Computed values

| Formula | Space group | Method | Energy of formation [eV/atom] |
|---|---|---|---|
| CaMgSi (calcium magnesium silicide) | No. 62 | DFT-PBEsol | -0.47 |
| LiHgB$_3$O$_6$ | No. 12 | hybrid DFT (HSE06) | -2.08 |
| NiCuBe$_2$ | No. 123 | DFT (r2SCAN) | -0.28 |
| Cs$_3$In$_4$Ga$_5$ | No. 119 | DFT (r2SCAN) | -0.24 |